Computed values

compound, symmetry, case, method, remark, E_form [eV]
SnTi2Sr3O9, #164, "neutral Sn-on-Ti antisite, pure-element reservoirs, 30-atom supercell", DFT-PBEsol, doubtful, 5.03
Ti5ZrC6, #164, "neutral Ti vacancy (site 2 of 3), pure-element reservoirs, 48-atom supercell", DFT (LDA), doubtful: it includes the strain energy of another functional's geometry, 9.80
AuPd14Zr, #123, "neutral O interstitial defect, pure-element reservoirs, 32-atom supercell", DFT-PBEsol, -, 0.38
La2Ag2SiSn, #156, "neutral Ag-on-Si antisite, pure-element reservoirs, 24-atom supercell", hybrid DFT (HSE06), doubtful: it includes the strain energy of another functional's geometry, 1.33
RhPtPdSn, Pmmm, "neutral Pt vacancy, 32-atom cell, from the pure elements", DFT (LDA), doubtful: it includes the strain energy of another functional's geometry, 1.66
Ga3Ni4Ge, #146, "neutral N interstitial defect, pure-element reservoirs, 32-atom supercell", DFT (r2SCAN), -, 2.97
Zn3MgSeTe3, #8, "neutral Mg-on-Zn antisite (next to 1 Se and 3 Te), pure-element reservoirs, 32-atom supercell", BLYP, doubtful: it includes the strain energy of another functional's geometry, -0.90
Ge2Si3C3, #6, "neutral Si-on-Ge antisite (site 2 of 2), pure-element reservoirs, 32-atom supercell", DFT (r2SCAN), -, -0.33
W3V8Hf, #156, "neutral Hf-on-vanadium antisite (site 1 of 4), pure-element reservoirs, 36-atom supercell", DFT (r2SCAN), -, 1.41
RhRuTi2, #225, "neutral Ti vacancy, pure-element reservoirs, 32-atom supercell", hybrid DFT (HSE06), doubtful: it includes the strain energy of another functional's geometry, 1.79
CoMn2Ge, #123, "neutral Co vacancy, pure-element reservoirs, 32-atom supercell", DFT-PBEsol, -, 1.87
Bi5PtSr8, #82, "neutral native Pt interstitial, pure-element reservoirs, 28-atom supercell", r²SCAN+SOC, doubtful: it includes the strain energy of another functional's geometry, 0.01
CuMg2TeO6, #1, "neutral O vacancy (site 1 of 6), pure-element reservoirs, 30-atom supercell", MACE-MPA-0 (machine-learned potential), doubtful, 2.47
Cd2Li2PSb, #160, "neutral Li-on-Cd antisite (next to 6 Li, 3 P and 1 Sb), pure-element reservoirs, 24-atom supercell", hybrid DFT (HSE06), doubtful: it includes the strain energy of another functional's geometry, -0.37
In9AgNi5, #157, "neutral In-on-Ni antisite (next to 8 In and 3 Ni), pure-element reservoirs, 30-atom supercell", PET-OMat-S (machine-learned potential), -, 1.61
Al4SrBa, #216, "neutral Sr-on-Ba antisite, pure-element reservoirs, 24-atom supercell", hybrid DFT (HSE06), doubtful: it includes the strain energy of another functional's geometry, -0.17